First-principles data

| crystal | symmetry | case | theory | volume per atom [Å3/atom] |
|---|---|---|---|---|
| Al4As4In3P3 | R3m | under biaxial strain of -1.6% in the (0001) plane | PET-OMAD-S+D3(BJ) (machine-learned potential) | 22.8 |
| HgNi6Sn | R-3m | - | SevenNet-l3i5 (machine-learned potential) | 13.0 |